We ran r²SCAN shifted to the HSE06 gap on monoclinic AgPu₂O₈ (space group C2/m) and found that its computed absorption threshold measured from the band-gap energy is 0.27 eV, its E_onset (direct absorption, α = 10/μm) is 1.95 eV, its α_dir(589 nm) is 16 per μm and its theoretical maximum power conversion efficiency of a 0.5 μm thick solar cell from direct absorption is 22.5 %.
We ran r²SCAN+rVV10 shifted to the HSE06 gap on AgAs2Br (space group P3m1) and found that its computed absorption threshold measured from the band-gap energy is 0.46 eV, its E_onset (direct absorption, α = 10/μm) is 1.68 eV, its α_dir(589 nm) is 20 per μm and its theoretical maximum power conversion efficiency of a 0.5 μm thick solar cell from direct absorption is 19.4 %.
We ran r²SCAN shifted to the HSE06 gap on tetragonal LiAcPH (space group P4/nmm) and found that its computed absorption threshold measured from the band-gap energy is 0.11 eV, its E_onset (direct absorption, α = 10/μm) is 2.25 eV, its α_dir(589 nm) is 2.2 per μm and its theoretical maximum power conversion efficiency of a 0.5 μm thick solar cell from direct absorption is 28.4 %.
We ran r²SCAN shifted to the HSE06 gap on monoclinic KGd₂CuMo₄O₁₆ (space group C2/c) and found that its computed absorption threshold measured from the band-gap energy is 0.04 eV, its E_onset (direct absorption, α = 10/μm) is 2.27 eV, its α_dir(589 nm) is 0.00 per μm and its theoretical maximum power conversion efficiency of a 0.5 μm thick solar cell from direct absorption is 19.3 %.
When hexagonal W₃Te₄Se₂ (space group P6̄m2) is calculated with r²SCAN+rVV10 shifted to the HSE06 gap, the computed absorption threshold measured from the band-gap energy is 0.75 eV, the E_onset (direct absorption, α = 10/μm) is 1.79 eV, the α_dir(589 nm) is 21 per μm and the theoretical maximum power conversion efficiency of a 0.5 μm thick solar cell from direct absorption is 12.4 %.
When monoclinic Tl₂TcBr₄Cl₂ (space group C2/m) is calculated with r²SCAN+rVV10 shifted to the HSE06 gap, the computed absorption threshold measured from the band-gap energy is 0.16 eV, the E_onset (direct absorption, α = 10/μm) is 2.80 eV, the α_dir(589 nm) is 0.00 per μm and the theoretical maximum power conversion efficiency of a 0.5 μm thick solar cell from direct absorption is 9.9 %.
We ran r²SCAN shifted to the HSE06 gap on TlOsTaO6 (space group Cm) and found that its computed absorption threshold measured from the band-gap energy is 0.14 eV, its E_onset (direct absorption, α = 10/μm) is 1.12 eV, its α_dir(589 nm) is 13 per μm and its theoretical maximum power conversion efficiency of a 0.5 μm thick solar cell from direct absorption is 25.5 %.
When rhombohedral Li₃Cu₃MnO₈ (space group R3̄m) is calculated with r²SCAN shifted to the HSE06 gap, the computed absorption threshold measured from the band-gap energy is 0.48 eV, the E_onset (direct absorption, α = 10/μm) is 2.93 eV, the α_dir(589 nm) is 0.00 per μm and the theoretical maximum power conversion efficiency of a 0.5 μm thick solar cell from direct absorption is 6.7 %.